DFT results

Ga2Si2O7 (C2/c) (carriers: electrons) was studied in HSE06 with spin-orbit coupling where it matters, at 300 K, where its m*_DOS,e (HSE06) equals 0.41 mₑ.

LaTa7O19 (P-6c2) was studied in r2SCAN, where its net spin moment equals 0.0 Bohr magnetons per atom.

The (0001) facet of Sc4Co7Ge (P-3m1) was studied in r2SCAN, where its specific surface energy equals 1.7 J/m^2.

TiTa2N2 (R-3m) was studied in r2SCAN, where its compression modulus equals 292 GPa.

CaBePH (P3m1) was studied in derived from a search for surface states (r2SCAN), where its semi-local surface gap normalised to the bulk value, E_g,surf/E_g,bulk equals 86 %.

Within r2SCAN, Sr4SiSe2 (I-42d) is found to have a mean atomic volume of 31 Å³ per atom.

Measurements on MnCr2O4 (Fd-3m) find a density of 4.97 g/cm³ (spinel). MnCr2O4 (Fd-3m) was studied in r2SCAN+U, where its mass per unit volume equals 4.91 g/cm3 and its E_compound − E_competing phases equals -46 meV atom⁻¹.

Within RPBE, the (111) surface of Pd2CuGa (P4/mmm) (slab: large) is found to have a H adsorption energy (RPBE) of -0.31 eV, a S adsorption energy (RPBE) of -0.82 eV and a RPBE adsorption energy difference E_ads(H) − E_ads(S) of 0.50 eV.

Within PBEsol, VSeS (Imma) is found to have a net spin moment of 0.1 Bohr magnetons per atom.

LuCuO2 (R-3m) was studied in r2SCAN, where its splitting between the top two valence bands at the VBM equals 0.42 eV.

Sr3Fe2O6 (Cc) was studied in r2SCAN+U, where its net spin moment equals 0.0 Bohr magnetons per atom.

Within r2SCAN+rVV10, InGaS3 (R3m) is found to have a mean atomic volume of 22 Å³ per atom.

KBiS2 (C2/m) was studied in r2SCAN, where its compression modulus equals 41 GPa.

Within r2SCAN+U, FeZrF6 (Immm) is found to have a maximum local magnetic moment of 3.51 Bohr magnetons, a saturation magnetic polarisation J_s of 0.00 T and a lowest energy among non-FM spin configurations, referenced to FM of -1 meV per magnetic atom.

Within r2SCAN+rVV10, the (40-3) facet of CdBe3Se4 (P21) is found to have a specific surface energy of 0.6 J/m^2.

Within r2SCAN, Mo8Pd4CN5 (P-6m2) is found to have an E_form of -0.3 eV per atom.

Within HSE06, Al7TiV7BO28 (P1) (remark: the magnetic order is undecided) is found to have a maximum local magnetic moment of 1.43 Bohr magnetons and a lowest energy among non-FM spin configurations, referenced to FM of 1 meV per magnetic atom.

NiMnO2 (R-3m) was studied in r2SCAN+U, where its net spin moment equals 0.0 Bohr magnetons per atom.

Within r2SCAN, Sc2Ru3Ga (Cmmm) is found to have a calculated VBM–CBM gap of 0.0 eV.

Zr36CoAu17C18 (Amm2) was studied in r2SCAN, where its maximum local magnetic moment equals 1.80 Bohr magnetons, its saturation magnetic polarisation J_s equals 0.00 T, its magnitude of the spin polarisation P at the Fermi energy equals 0.00 % and its lowest energy among non-FM spin configurations, referenced to FM equals -242 meV per magnetic atom.

Within the study of a defect (r2SCAN+rVV10, against HSE06's band edges), interstitial H in Sn2TeI2 (Pnma) is found to have a formation energy of the defect with the Fermi level at mid-gap, under growth conditions that favour it of 1.22 eV.

Within PBEsol, Na7O2(PO4) (Cm) is found to have a mean atomic volume of 14 Å³ per atom.

ScPaHf23Si7O64 (P1) (no spin) was studied in r2SCAN, where its mean atomic volume equals 11 Å³ per atom.

Within r2SCAN, Co9GeSi2 (Pmmn) is found to have an E_form of -0.2 eV per atom.